optB88-vdW on rev-vdW-DF2 geometries predicts that an ordered monolayer of the carboxylic acid C5H10O2 (R-COOH → RCOO* + ½ H2, R = butyl) on bare Cu(111) (remark: not checked against measurements; a small difference, which magnifies errors) has a reaction energy ΔE$_{r}$ per molecule inserted into the monolayer (from 3.64 to 4.55 molecules/nm², negative if downhill) of -1.2 eV and a reaction energy ΔE$_{r}$ per molecule inserted into the monolayer (from 4.55 to 5.21 molecules/nm², negative if downhill) of -0.9 eV.
rev-vdW-DF2//r2SCAN+rVV10 predicts that an inhibitor layer of butyltrihydroxysilane (bound by Si(nBu)(OH)3 → SiC4H11O3* + H*, opening a bond of the surface) on SiOCH, modeled as methylated amorphous SiO$_{2}$ with 2.8 Si-CH$_{3}$ and 1.4 OH per nm² (supercell area of 1.45 nm²) (remark: r2SCAN+rVV10 missed its lab check on layers' densities and losses; one patch of a glass that a learned potential made; the slab may have a lower form) has a mean reaction energy of the molecules added between 0 and 0.7 per nm² of -1.54 eV, a mean reaction energy of the molecules added between 0.7 and 1.4 per nm² of -1.71 eV, a mean reaction energy of the molecules added between 1.4 and 2.1 per nm² of -1.59 eV and a mean reaction energy of the molecules added between 2.1 and 2.8 per nm² of -1.35 eV.
optB88-vdW//r2SCAN+rVV10 predicts that an inhibitor layer of butyltrihydroxysilane (bound by Si(nBu)(OH)3 + OH* → SiC4H11O3* + H2O) on amorphous HfO2 with 6.7 OH per nm² (1.19 nm² cell) (remark: r2SCAN+rVV10 missed its lab check on layers' densities and losses; one patch of a glass that a learned potential made; sensitive to the site; some protons have moved) has a mean reaction energy of the molecules added between 0 and 0.8 per nm² of -1.45 eV, a mean reaction energy of the molecules added between 0.8 and 1.7 per nm² of -1.37 eV, a mean reaction energy of the molecules added between 1.7 and 2.5 per nm² of -1.04 eV, a mean reaction energy of the molecules added between 2.5 and 3.3 per nm² of -1.06 eV, a mean reaction energy of the molecules added between 3.3 and 4.2 per nm² of -0.66 eV and a mean reaction energy of the molecules added between 4.2 and 5 per nm² of -0.11 eV.
rev-vdW-DF2 predicts that an ordered monolayer of the phosphonic acid C4H11O3P (R-PO(OH)2 → RPO3H* + H*, R = butyl, H* on a surface anion) on bare α-Al2O3(0001) (remark: not checked against measurements; a small difference, which magnifies errors; at one density or more, protons moved, so the layer isn't quite the equation's product; at one density or more, includes a rearrangement of the surface) has a reaction energy ΔE$_{r}$ per molecule inserted into the monolayer (from 2.56 to 3.41 molecules/nm², negative if downhill) of -1.6 eV and a reaction energy ΔE$_{r}$ per molecule inserted into the monolayer (from 3.41 to 5.11 molecules/nm², negative if downhill) of -3.3 eV.
optB88-vdW//r2SCAN+rVV10 gives an inhibitor layer of (dimethylamino)trimethylsilane (bound by SiMe3(NMe2) → SiC5H14N* + ½ H2) on bare Mo(110) (1.54 nm² cell) (remark: r2SCAN+rVV10 missed its lab check on layers' densities and losses) a mean reaction energy of the molecules added between 0 and 0.7 per nm² of -1.42 eV, a mean reaction energy of the molecules added between 0.7 and 1.3 per nm² of -1.24 eV, a mean reaction energy of the molecules added between 1.3 and 2 per nm² of -1.20 eV and a mean reaction energy of the molecules added between 2 and 2.6 per nm² of -0.35 eV.